Pd6La2GeB (#166) by r2SCAN -> N_5d(EF) of La in states/(eV·La atom) 0.78, N_4f(EF) of La in states/(eV·La atom) 0.088, N_4d(EF) of Pd in states/(eV·Pd atom) 0.39, N_4s(EF) of Ge in states/(eV·Ge atom) 0.020, N_4p(EF) of Ge in states/(eV·Ge atom) 1.38, N_2p(EF) of B in states/(eV·B atom) 0.41
LaMo6Te8 (R-3) by r2SCAN+rVV10 -> ε2^inter(3 eV) 17, ε2^inter(5 eV) 9.9
barium platinum arsenide Ba12Pt5As (#12) by r2SCAN+rVV10 -> DOS at the Fermi level (SOC included) 0.69 per eV per atom
La-Ni-Sn compound La2Ni2Sn (#15) by r2SCAN -> Sn 5s orbital occupancy per atom 1.3, occupied Sn 5s band center relative to the Fermi level -7.76 eV, Sn 5p orbital occupancy per atom 2.9, occupied Sn 5p band center relative to the Fermi level -2.50 eV
Ba2NiPdZn6 (Fm-3m) by r2SCAN -> average Bader charge of Ba 1.21 e, average Bader charge of Ni -0.70 e, average Bader charge of Pd -1.05 e, average Bader charge of Zn -0.11 e
Y-Fe-Bi compound Y3Fe3Bi (#176) by HSE06 -> calculated band-gap energy 0.0 eV
Ti6RhSe2 (P-62m) by r2SCAN -> width of the energy range where the principal components of Re ε differ in sign 0.00 eV, mean interband ε″ (800–2500 nm) 47
sodium silver bismuth bromide Na2AgBiBr6 (#146) by r2SCAN shifted to the HSE06 gap + spin-orbit coupling -> threshold energy for direct absorption of 1 per micrometer 2.84 eV, calculated absorption threshold measured from the band-gap energy 0.23 eV, threshold energy for direct absorption of 10 per micrometer 2.89 eV, α_dir(589 nm) 0.00 per μm, ideal solar cell efficiency η (thickness L = 0.5 μm, direct absorption) 5.9 %